Simulation summary

Q: What does r2SCAN+rVV10 with HSE06 band edges give for MgWO4 (110) deposited on Lu2Sn2O7 (110)?
A: The band offset VBM(MgWO4) − VBM(Lu2Sn2O7) is -0.31 eV and the band offset CBM(MgWO4) − CBM(Lu2Sn2O7) is 0.05 eV.

Task: estimate the r2SCAN+rVV10 with HSE06 band edges result for InP (100) deposited on PbS (100).
Answer: band offset VBM(InP) − VBM(PbS) -0.24 eV

Task: estimate the r2SCAN+rVV10 with HSE06 band edges result for InGaSb2 (100) [zincblende (110)] deposited on AgCu2PS4 (010).
Answer: band offset VBM(InGaSb2) − VBM(AgCu2PS4) 1.34 eV and band offset CBM(InGaSb2) − CBM(AgCu2PS4) -1.05 eV

Q: What does r2SCAN+rVV10 with HSE06 band edges give for InP (100) deposited on CdSnAs2 (100), coincidence cell 3 (remark: not checked against measurements)?
A: The band offset VBM(InP) − VBM(CdSnAs2) is -0.51 eV and the band offset CBM(InP) − CBM(CdSnAs2) is 0.68 eV.

Task: estimate the r2SCAN+rVV10 result for InGaSb2 (001) [zincblende (100)] deposited on AgInTe2 (001), coincidence cell 4 (remark: not checked against measurements).
Answer: band offset VBM(InGaSb2) − VBM(AgInTe2) 0.14 eV and band offset CBM(InGaSb2) − CBM(AgInTe2) -0.39 eV

Q: What does r2SCAN+rVV10 with HSE06 band edges give for trigonal Si3N4 (10-10) deposited on CdZnTe2 (100) [zincblende (110)]?
A: The band offset VBM(Si3N4) − VBM(CdZnTe2) is -1.35 eV and the band offset CBM(Si3N4) − CBM(CdZnTe2) is 3.26 eV.

Task: estimate the r2SCAN+rVV10 result for MgGeP2 (101) deposited on AgAlS2 (101), coincidence cell 2 (remark: this method missed its lab check).
Answer: band offset VBM(MgGeP2) − VBM(AgAlS2) 0.19 eV and band offset CBM(MgGeP2) − CBM(AgAlS2) -0.65 eV

Task: estimate the r2SCAN+rVV10 result for ZnSnAs2 (101) deposited on CdSnAs2 (101), coincidence cell 3 (remark: not checked against measurements).
Answer: band offset VBM(ZnSnAs2) − VBM(CdSnAs2) 0.08 eV and band offset CBM(ZnSnAs2) − CBM(CdSnAs2) 0.36 eV